Task: estimate the PBEsol ΔSCF on r2SCAN+rVV10 geometries result for a surface O atom (bonded to 2 Zr, and to Hf of the adsorbate; 0.1 Å above the adsorbate-free surface's top heavy atom) beside intact adsorbed Hf(NMe2)4 on clean (-111)-oriented monoclinic ZrO2 surface (coverage 0.75 per nm²) (remark: its lab check passed, but had no case like this).
Answer: oxygen 1s ionisation energy referred to the adsorbate-free surface's vacuum level after calibration against a single measured line 534.77 eV and ΔE_B(O 1s) relative to the substrate line -0.57 eV